Computed values

With PBE0-D3(BJ)//ωB97X-D3(BJ), we obtain for the gas-phase abstraction channel Ru(cymene)(tmm) + CH3 → Ru(cyclo[C(CH(CH3)2)CHCHC(CH2)CHCH])(tmm) + CH4 (cymene: p-cymene, tmm: trimethylenemethane) (remark: the same calculation in ωB97M-V missed its lab check on activation energies) an activation enthalpy at 298 K (from separated reactants, doublet path) of 31.7 kJ/mol.
With ωB97M-V//ωB97X-D3(BJ), we obtain for the protolysis reaction MoF5(g) + (CH3)2NNH2(g) → Mo(CH3N(CH3)NH)F4(g) + HF(g) (remark: this method missed its lab check on activation energies; the saddle lies below the separated products) an activation enthalpy at 298 K (from separated reactants, doublet path) of -67.7 kJ/mol.
Calculations on Mo(NH2)2Cl3 + NH3 → Mo(NH2)3Cl2 + HCl (gas-phase protonolysis) with CCSD(T)//ωB97X-D3(BJ) (remark: the same calculation in ωB97M-V missed its lab check on activation energies; the saddle lies below the separated products; its basis overbinds saddles with such heavy atoms, so the barrier is probably too low) yield an activation enthalpy at 298 K (from separated reactants, doublet path) of 6.4 kJ/mol.
Calculations on the silylation channel of the gas-phase InF3 + SiH2Cl2 reaction leading to In(SiHCl2)F2 + HF with PBE0-D3(BJ)//ωB97X-D3(BJ) (remark: not checked against measurements) yield an activation enthalpy at 298 K (from separated reactants, singlet path) of 71.3 kJ/mol.
With r2SCAN-D4//ωB97X-D3(BJ), we obtain for Ga(C2H5)F2 + HF → GaF3 + C2H6 (gas-phase protonolysis) (remark: the same calculation in ωB97M-V missed its lab check on activation energies) an activation enthalpy at 298 K (from separated reactants, singlet path) of 26.0 kJ/mol.
With PBE0-D3(BJ)//ωB97X-D3(BJ), we obtain for the gas-phase abstraction Rh(EtCp)(chd) + H → Rh(cyclo[CH2CHCHCHCHCH])(EtCp) + H2 (chd: 1,3-cyclohexadiene) (remark: the same calculation in ωB97M-V missed its lab check on activation energies) an activation enthalpy at 298 K (from separated reactants, doublet path) of -4.5 kJ/mol.
With PW6B95-D3(BJ)//ωB97X-D3(BJ), we obtain for the protolysis reaction VCl4(g) + CH3CH(CH3)OH(g) → V(CH3CH(CH3)O)Cl3(g) + HCl(g) (remark: the same calculation in ωB97M-V missed its lab check on activation energies) an activation enthalpy at 298 K (from separated reactants, doublet path) of 6.7 kJ/mol.
With CCSD(T)//ωB97X-D3(BJ), we obtain for the gas-phase protolysis MoF5 + N2H4 → Mo(NH2NH)F4 + HF (remark: the same calculation in ωB97M-V missed its lab check on activation energies; its basis overbinds saddles with such heavy atoms, so the barrier is probably too low) an activation enthalpy at 298 K (from separated reactants, doublet path) of -51.4 kJ/mol.